## molybdenum disilicide (I4/mmm), brittle cleavage along a (001) sheet of O solutes occupying Si lattice sites, C11b structure, O sheet of 2.44 nm⁻² or 1 per 4 primitive surface cells, uncharged cell, fracture plane between atomic layers spaced 1.33 Å, Si outermost on each face
PBEsol on rescaled r²SCAN geometries results
remark: not checked against measurements
W<sub>sep</sub>(with O) − W<sub>sep</sub>(pure) per O atom for rigid cleavage: -2.20 eV
ideal cleavage strength (rigid separation, estimated at the opening where the r2SCAN stress peaks): 30.7 GPa
estimated change in peak cohesive stress (σ<sub>max</sub> − σ<sub>max</sub>,pure)/σ<sub>max</sub>,pure at the r2SCAN peak-traction opening: -14.5 %